* Ge•(Si₂Ge) dangling bond near the relaxed Si0.25Ge0.75(001)/SiO2 boundary, 1.4 Å into the Si0.25Ge0.75 from interface 1, total charge 0, reaction: Ge-H → bare Ge + H in a nearby bond: HSE06 + transition-state theory with a kT/h prefactor (remark: one path at one site in one model; more than one step, with one saddle converged; this method missed its lab check) log10 of the zero-point-corrected forward rate per second (at 125 °C) -14.3, log10 of the zero-point-corrected forward rate per second (at 400 °C) -3.0, log10 of the zero-point-corrected reverse rate per second (at 125 °C) 5.5, log10 of the zero-point-corrected reverse rate per second (at 400 °C) 8.8
* SiHCl3(ads) → SiCl3(ads) + H(ads) on Mo3Si(110) (Si termination, N precoverage 11.8 nm⁻²), in-plane cell area 1.35 nm²: optB88-vdW//rev-vdW-DF2 (remark: the same calculation in rev-vdW-DF2 missed its lab check on clean surfaces' barriers; the surface itself rearranges; the layer rearranges into a lower form than its reference; the layer rearranges into a higher form than its reference, and a lower one may exist; the layer has a lower arrangement that the search missed; counts from the reactant's rearranged layer; may include a further rebuilding of the surface) reverse activation barrier from the separately adsorbed products 2.10 eV